Simulation summary

| formula | case | functional | remark | integrated s spin density within the atom's PAW sphere [electrons] | p-projected spin density integrated over the atomic PAW sphere [electrons] | d-orbital spin population in the atom's PAW sphere [electrons] |
|---|---|---|---|---|---|---|
| a-InGaZnO4 | In atom (neighbours O at 2.09, 2.11, 2.12, 2.13 and 2.15 Å; nearest metal Ga at 2.93 Å; 2.5 Å from the defect) at an O vacancy (charge +1; the missing O was bonded to 1 In, 1 Ga and 2 Zn; nearest metals Ga at 1.9 Å, Zn at 2.0 Å, In at 2.5 Å, Zn at 2.6 Å and Zn at 3.3 Å) | r²SCAN | a learned potential made the glass; it may ionize in a larger cell; this form is never the stable one in HSE06 | 0.007 | 0.003 | 0.002 |